compound; symmetry; functional; result
ZrSeTe; P2₁/m, No. 11; rev-vdW-DF2; volume 28.1 Å³/atom
Y2SiMoO8; I-4; DFT (r2SCAN); formation energy -3.23 eV/atom
NaMnVF₆; P312, No. 149; EV93; largest spin moment on one atom 4.589 μB
HfW2S8; P-3m1; r²SCAN+D3(BJ); formation energy -0.67 eV/atom